First-principles data

| Compound | Symmetry | System | Method | Remark | net spin magnetic moment per cell [μ_B] | Largest local magnetic moment (spin contribution) [μ_B] |
|---|---|---|---|---|---|---|
| spinel CdGa2O4 | Fd-3m | N substituting for O, 12.5% N | mBJ | - | 1 | 0.532 |
| Y2ScAlN4 | P2/m | neutral Y vacancy (site 1 of 2), 32-atom cell | RPBE | doubtful: the moment doesn't fit the electron count, so bands are partly filled on this k-mesh | 0.666 | 0.123 |
| hafnium zirconium titanium oxide (HfZr2TiO8) | I-4 | Sb_{Ti}, 1 in every 4 substituted | PBEsol | - | 0.999 | 0.237 |
| HfSiO4 | P-6m2 | P_{O} (next to 1 Si), 1 in every 24 substituted | r2SCAN | - | 1 | 0.354 |
| 2H-MoSe2 | P63/mmc | neutral Se-on-Mo antisite, 24-atom cell | revTPSS | doubtful: the moment doesn't fit the electron count, so bands are partly filled on this k-mesh | 0.608 | 0.204 |
| PbCl2 | - | Te substituting for Cl in a sheet, 12.5% Te | RPBE | - | 1 | 0.635 |
| B3AlP4 | P-4m2 | neutral Vac_{P} (next to 2 B), supercell of 32 atoms | PBEsol+D3(BJ) | - | 0.958 | 0.054 |
| BaSb2O6 | P-31m | Hf_{Sb}, 1 in every 6 substituted | PBEsol | - | 0.999 | 0.116 |
| strontium iron hydride (Sr2FeH6) | Fm-3m | neutral Vac_{Fe}, supercell of 36 atoms | PBEsol | - | 2 | 0.716 |
| cubic perovskite RbMgF3 | Pm-3m | neutral Vac_{Rb}, supercell of 40 atoms | r2SCAN+rVV10 | - | 1 | 0.047 |
| sodium cobalt fluoride (NaCoF4) | Cmmm | O_{F} (next to 1 Co), dopant: O, 25% | PBEsol | - | 3 | 1.773 |
| Si6C5Ge | R3 | neutral Vac_{C} (site 3 of 3), supercell of 24 atoms | PBEsol | doubtful: the moment doesn't fit the electron count, so bands are partly filled on this k-mesh | 1.059 | 0.076 |
| Li2GeTeO6 | R3 | neutral Vac_{Te}, supercell of 40 atoms | PBE | - | 6.002 | 0.628 |
| zinc-blende GaN | F-43m | O_{N}, 1 in every 16 substituted | PBE+D3(BJ) | doubtful | 0.182 | 0.010 |
| TiO2 | Fd-3m | Yb substituting for Ti, 25% Yb | PBE | - | 2 | 0.922 |
| magnesium mercury zinc sulfide (MgHgZn3S5) | Cm | neutral Vac_{Zn} (site 2 of 3), supercell of 30 atoms | SCAN | doubtful: the moment doesn't fit the electron count, so bands are partly filled on this k-mesh | 1.735 | 0.239 |